Computed values

RPBE gives the (110) face of chalcopyrite copper gallium diselenide [I-42d] (film thickness 4.0 Å) an IP of 5.5 eV.
DFT (LDA) predicts that the (001) surface of GeSiO4 [P-421m] (16.7 Å film) has an IP of 6.5 eV.
DFT (PBEsol) predicts that the (110) face of thortveitite-type yttrium disilicate (film thickness 16.1 Å) has an IP of 6.4 eV.
DFT (LDA) gives the (11-20) surface of HgSiN2 [P3m1] (9.4 Å film) (remark: doubtful: the cells may differ in a second way, such as a distortion that only some of them made, so their differences needn't come from the stated change) an IP of 5.0 eV.
DFT (PBE) predicts that the (100) face of alpha-PbO2-type titanium dioxide (film thickness 9.2 Å) has an IP of 7.8 eV. When TiO2 (anatase, I41/amd) is measured, the ionisation energy is 7.3 eV (valence band maximum relative to vacuum).
r2SCAN+D3(BJ) predicts that the (001) surface of KH [Fm-3m] (16.8 Å film) has an IP of 4.0 eV.
DFT (PBE) gives a two-dimensional crystal of HfSSe [P3m1] (3-layer stack) an IP of 5.7 eV.
DFT (LDA) predicts that the (110) face of gamma-copper(I) chloride (film thickness 7.5 Å) has an IP of 5.6 eV.
PBE+D3(BJ) gives a sheet of HfZrSeS5 [Pm] (2 layers) (remark: doubtful) an IP of 5.6 eV.
DFT (PBE) predicts that the (11-20) surface of ZnSnN2 [R3m] (3.4 Å film) has an IP of 5.5 eV.
PBEsol+D3(BJ) gives a sheet of In3Ga3SeS2Te3 (remark: doubtful) an IP of 4.6 eV.
HSE06@PBE predicts that a sheet of In2SeS [Cm] (2 layers) (remark: doubtful) has an IP of 6.2 eV.
optB88-vdW gives a sheet of Ge4H an IP of 4.4 eV.
DFT (PBEsol) gives the (10-10) surface of w-BN [P63mc] (13.2 Å film) an IP of 6.5 eV.
DFT (LDA) gives the (11-20) face of hexagonal zinc telluride [P63mc] (film thickness 4.3 Å) an IP of 5.9 eV. In experiments on ZnTe (cubic), the ionisation energy is 5.76 eV (298 K, photoelectric threshold).
HSEsol predicts that the (11-20) surface of O3-type NaCrS2 [R-3m] (8.8 Å film) has an IP of 5.1 eV.
DFT (PBE) predicts that a two-dimensional crystal of skippenite (Bi2Se2Te) (1L) has an IP of 5.9 eV.
DFT (r2SCAN) predicts that the (010) face of zinc germanium nitride [P21/c] (film thickness 6.4 Å) has an IP of 6.0 eV.
DFT (PBE) predicts that the (100) surface of GaAlN2 [Pmn21] (4.8 Å film) has an IP of 5.5 eV.
DFT (PBE) predicts that a two-dimensional crystal of Ga6Te2SeS3 (remark: doubtful) has an IP of 5.3 eV.
HSEsol gives the (11-20) face of ordered Hg0.4Zn0.6S [R3m] (film thickness 3.9 Å) an IP of 6.5 eV.
DFT (PBE) gives the (010) surface of HfSiO4 [Cmmm] (9.8 Å film) an IP of 6.8 eV.
hybrid DFT (HSE06) predicts that the (11-20) surface of Zn2SSe [P3m1] (3.9 Å film) has an IP of 6.8 eV.
HSE06@PBE predicts that the (100) face of lanthanum tantalate [I-4m2] (film thickness 4.0 Å) has an IP of 7.8 eV.